Q: What does r2SCAN meta-GGA give for YbAg (Pm-3m)?
A: The stiffness coefficient c11 is 73.5 GPa, the stiffness coefficient c12 is 43.3 GPa and the stiffness coefficient c44 is 29.8 GPa.